{"compound": "Mg", "space_group": "R-3m", "system": "(0001) surface, 5.2 Å film", "method": "DFT (LDA)", "workfunction [eV]": 3.91, "experiment": "Mg (hcp, P63/mmc): work function = 3.86 eV ((0001) face)"}